At the DFT-r2SCAN level, tungsten-doped Zn2SnO4 (P4122) (W on 6.25% of Sn sites, 7.7 × 10²⁰ W atoms per cm³) (periodically repeated neutral dopants, lattice constants fixed at the undoped r2SCAN values, no SOC) (remark: not checked against measurements; the band is ill-defined, so it's taken as rigid; dopant states pin the Fermi level, so the carrier count is an estimate) shows an E_F relative to the CB edge of 0.914 eV.
According to HSE06 on r2SCAN geometries, ZnO (P63mc) with As on 2.78% of the Zn sites (1.2×10²¹ cm⁻³) (periodic array of neutral dopants, at the undoped r2SCAN lattice, site symmetry m, no spin-orbit coupling) (remark: not checked against measurements; another form is close in energy, and other methods may prefer it) has a penetration of the Fermi level into the rigid conduction band of the undoped host filled with as many electrons of 1.175 eV and a DOS at the Fermi level in the rigid-band approximation (undoped host, same electron density) of 1.9e+21 per eV per cm³.
At the HSE06 on r2SCAN geometries level, Zn2SnO4 (P4122) doped with 1.5×10^21 cm^-3 Sb on Zn sites (6.25% substitution) (neutral dopant in a periodic supercell, site coordinated by 4 O, undoped r2SCAN lattice parameters, site symmetry 2, without SOC) (remark: not checked against measurements) shows an electron Fermi energy (E_F − E_c) with the donors replaced by host atoms and their electrons compensated by jellium of 1.439 eV.
At the DFT-r2SCAN level, α-Ga2O3 (R-3c) with Ce on 1.56% of the Ga sites (6.5×10²⁰ cm⁻³) (periodic array of neutral dopants, at the undoped r2SCAN lattice, no spin-orbit coupling) (remark: not checked against measurements; dopant states pin the Fermi level, so the carrier count is an estimate) shows a penetration of the Fermi level into the rigid conduction band of the undoped host filled with as many electrons of 0.394 eV and a DOS at the Fermi level in the rigid-band approximation (undoped host, same electron density) of 6.7e+20 per eV per cm³.
At the HSE06 on r2SCAN geometries level, wurtzite-structure CdS (P6₃mc) with an Al concentration of 1.2×10²¹ cm⁻³, i.e. 6.25% of the Cd replaced (periodically arranged neutral impurities, cell dimensions from r2SCAN+rVV10 for the undoped crystal, no spin-orbit interaction) (remark: not checked against measurements) shows an electron Fermi energy (E_F − E_c) with the donors replaced by host atoms and their electrons compensated by jellium of 1.424 eV.
At the LAK on r2SCAN geometries level, germanium-doped Zn2SnO4 (P4122) (Ge on 3.12% of Zn sites, 7.7 × 10²⁰ Ge atoms per cm³) (neutral dopant in a periodic supercell, site coordinated by 6 O, undoped r2SCAN lattice parameters, site symmetry 2, without SOC) (remark: not checked against measurements; another form is close in energy, and other methods may prefer it) shows a penetration of the Fermi level into the rigid conduction band of the undoped host filled with as many electrons of 1.361 eV and a DOS at the Fermi level in the rigid-band approximation (undoped host, same electron density) of 2.2e+21 per eV per cm³.
At the DFT-r2SCAN level, CdTe (F-43m) with I on 1.56% of the Te sites (2.3×10²⁰ cm⁻³) (periodic array of neutral dopants, at the undoped r2SCAN+rVV10 lattice, no spin-orbit coupling) (remark: not checked against measurements) shows an electron Fermi energy (E_F − E_c) with the donors replaced by host atoms and their electrons compensated by jellium of 0.779 eV.
At the TASK on r2SCAN geometries level, Cl-substituted α-Ga2O3 (R-3c) ([Cl] = 1.3×10²¹ cm⁻³, 2.08% of O sites) (periodically repeated neutral dopants, lattice constants fixed at the undoped r2SCAN values, no SOC) (remark: not checked against measurements) shows an E_F relative to the CB edge of 1.203 eV.
At the HSE06 on r2SCAN geometries level, ZnO (P63mc) with V on 6.25% of the Zn sites (2.6×10²¹ cm⁻³) (periodic array of neutral dopants, at the undoped r2SCAN lattice, no spin-orbit coupling) (remark: not checked against measurements) shows an electron Fermi energy (E_F − E_c) with the donors replaced by host atoms and their electrons compensated by jellium of 1.854 eV.
At the TASK on r2SCAN geometries level, Zn2SnO4 (P4122) doped with 1.5×10^21 cm^-3 Al on Zn sites (6.25% substitution) (neutral dopant in a periodic supercell, site coordinated by 6 O, undoped r2SCAN lattice parameters, site symmetry 2, without SOC) (remark: not checked against measurements) shows a penetration of the Fermi level into the rigid conduction band of the undoped host filled with as many electrons of 1.286 eV and a DOS at the Fermi level in the rigid-band approximation (undoped host, same electron density) of 2.3e+21 per eV per cm³.
At the TASK on r2SCAN geometries level, MgZnO2(Pmc21):Zr_Mg 6.25%, 1.3×10²¹ cm⁻³ (atomically ordered alloy, neutral dopants on a regular lattice, r2SCAN cell of the dopant-free crystal, SOC off) (remark: not checked against measurements) shows an E_F relative to the CB edge of 1.457 eV.
At the DFT-r2SCAN level, α-Ga2O3 (R-3c) with 1.04 % of the O atoms substituted by Cl, i.e. 6.5×10²⁰ Cl per cm³ (periodically repeated neutral dopants, lattice constants fixed at the undoped r2SCAN values, no SOC) (remark: not checked against measurements) shows a penetration of the Fermi level into the rigid conduction band of the undoped host filled with as many electrons of 0.883 eV and a DOS at the Fermi level in the rigid-band approximation (undoped host, same electron density) of 1.3e+21 per eV per cm³.